Q: What does r2SCAN give for Rb4CuSi2O7 (P-1)?
A: The formation energy is -2.25 eV per atom.

Task: estimate the r²SCAN+rVV10 result for TlLaSnBr$_{6}$ (P-31c).
Answer: formation energy -1.45 eV per atom

Task: estimate the r2SCAN result for titanium orthosilicate (F-43m).
Answer: formation energy -3.09 eV per atom

Q: What does r2SCAN give for CaCuN (P42/mmc)?
A: The formation energy is -0.66 eV per atom.